Simulation summary

compound; symmetry; method; remark; result
WMoAgAl5; P4/mmm; DFT-PBE; doubtful; density of states within about 0.2 eV of the Fermi level 0.166 states/eV per atom
PbS2; P4_2/mnm; DFT-PBEsol; without LO-TO splitting; highest zone-center phonon 297 cm⁻¹